Computed values

RPBE run on Co in P6₃/mmc, shear plane (11-20), shear direction [0001], remaining stresses zero finished: shear stress based on instantaneous area at a shear strain γ of 1.4% = 1.27 GPa, shear stress based on instantaneous area at a shear strain γ of 3.5% = 3.11 GPa, shear stress based on instantaneous area at a shear strain γ of 7% = 5.83 GPa, shear stress based on instantaneous area at a shear strain γ of 10.5% = 7.78 GPa